Simulation summary

HSE06 run on H interstitial near the Al2O3/Al0.25Ga0.75N(0001) interface, 5.1 Å deep in amorphous Al2O3, from the Ga-face Al0.25Ga0.75N(0001) interface (no. 1), bonded to 1 O (charge +1) or 2 Al (charge -1), E_F at the Al0.25Ga0.75N valence-band edge, referred to H2 molecules (remark: one site in one model; not checked against measurements) finished: formation energy of the defect with charge q = +1 = -2.71 eV
r²SCAN run on amorphous GaZnO_x (Ga/Zn = 1/5), 12 Ga atoms, pristine, quenched model 6 (remark: not checked against measurements; a learned potential made the glass) finished: σ of the initial-state Ga 1s CLS over atoms = 0.24 eV, minimum initial-state Ga 1s binding energy shift relative to the mean = -0.56 eV, most positive initial-state Ga 1s chemical shift from the average binding energy of these gallium atoms = 0.46 eV
transition-state theory on PBEsol run on isolated N atom adsorbed on bare α-SiO2(0001) terminated by Si–O–Si siloxane bridges (remark: the same calculation in r2SCAN+rVV10 missed its lab check on barriers; the adatom is metastable, as it's lower once it enters or rearranges the surface; the prefactor is assumed, and may be tenfold off; only a scale, as the barrier is under 3 kT) finished: surface-diffusion hop rate per path, second-lowest-barrier direction, 25 °C = 5.1e+12 s⁻¹, surface-diffusion hop rate per path, second-lowest-barrier direction, 100 °C = 6.7e+12 s⁻¹, surface-diffusion hop rate per path, second-lowest-barrier direction, 250 °C = 9.8e+12 s⁻¹, surface-diffusion hop rate per path, second-lowest-barrier direction, 400 °C = 1.3e+13 s⁻¹
HSE06 on r2SCAN geometries run on amorphous In-Ga oxide (In:Ga = 3:1), O atom (bonded to 3 In and 1 Ga; 3.86 Å from the defect) at an O vacancy (charge +2; the missing O was bonded to 2 In and 1 Ga; nearest metals Ga at 2.0 Å, In at 2.5 Å, In at 3.0 Å, In at 3.2 Å and Ga at 3.4 Å) (remark: such values missed their lab check; a learned potential made the glass; includes a lasting rearrangement of the glass) finished: C_Q(¹⁷O) = 2.79 MHz
r2SCAN on HSE06 geometries run on tetragonal SrTiO3, Ir(Ti) defect, charge 0, spin 1/2, about C1 symmetry, nucleus: Sr with 12 O at 2.65 to 2.87 Å, 3.38 Å from the atom with the most spin (remark: some of the distortion may be the host's own) finished: Voronoi atomic spin population ρ = 0.001 electrons
ωB97M-V/C-PCM//B3LYP-D4 run on Si-H bond cleavage in Si(SiH3)3-H (Si cluster model) by aqueous F⁻, A-type (associative) path, +1 explicit H2O, 1 M etchant (remark: this method missed its lab check; with so few waters the barrier may be far off) finished: Δ‡G at 25 °C (greatest increase from the reactants or any preceding local minimum) = 91.3 kJ/mol, common logarithm of the transition-state theory (TST) rate per bond per second in 1 molar etchant at 25 °C = -3.2
r2SCAN+rVV10 run on initially bare Si0.5Ge0.5(100), with buckled dimers (p(2×2)), after adsorbing 19.6 O per nm², 1.23 nm² cell (remark: a rebuilt layer, which a real surface needn't reach; one random arrangement of the alloy) finished: avg. Bader partial charge prior to modification, surface Ge binding 1 added O = -0.13 e, final-state mean Bader charge of surface germanium bonded to 1 added O = 0.63 e, avg. Ge-Ge back bond length, surface before modification, intact bonds, surface Ge with 1 added O = 2.499 angstrom, average length of the unbroken Ge–Ge back bonds after surface modification, for surface Ge atoms with 1 added O attached = 2.476 angstrom
HSE06-D3(BJ)//r2SCAN+rVV10 run on GaF3(01-12) (5-fold-coordinated site), ligand transfer F* + B(CH3)3 → CH3* + BF(CH3)2, which hands CH3 to a top Ga atom (originally bonded to 5 F), periodic surface cell, 2.01 nm² in area (remark: not checked against measurements) finished: ΔE_min of the bound states found relative to the separated reactants = -1.32 eV, ΔE from the most strongly bound state found to the isolated products = 1.28 eV
HSE06 run on cassiterite (SnO2), Pt(Sn) defect, lowest formation energy configuration for each q (remark: the supercell may bias an open shell's anisotropy; not checked against measurements) finished: lowest diagonal component of the elastic dipole tensor in its principal axes, for charge state +1 and a Fermi level at the valence band edge (positive if it swells the crystal) = -8.6 eV, middle eigenvalue of the elastic dipole tensor, charge state +1, E_F at the valence band maximum (positive for lattice expansion) = -5.2 eV, largest principal value of the elastic dipole tensor in charge state +1 with the Fermi level at the VBM (positive for lattice expansion) = -3.8 eV
HSE06 at r2SCAN's lattice run on zinc-blende GaAs (F-43m), Ga(As)–S(As), charge +1, Cs symmetry, atom: the defect's S, with 4 Ga as neighbours (remark: the ground state's spin is unsure) finished: highest local vibrational mode (LVM) frequency with only this atom allowed to move (64-site supercell, single-k-point sampling) = 257 cm⁻¹
RPBE//rev-vdW-DF2 run on SiH2N(C(CH3)(NCH3))(CH3) on the CoSi2(110) surface terminated by both Co and Si (remark: the same calculation in rev-vdW-DF2 missed its lab check) finished: energy of formation from CH4(g), NH3(g), SiH4(g) and H2(g) = 4.75 eV
LAK on r2SCAN geometries run on amorphous indium gallium zinc oxide with an atomic ratio of In:Ga:Zn = 2:1:3, O atom (bonded to 1 In, 1 Ga and 2 Zn at 1.93 to 2.30 Å), pristine, quenched model 5 (remark: such values missed their lab check; a learned potential made the glass) finished: C_Q(¹⁷O) = -1.87 MHz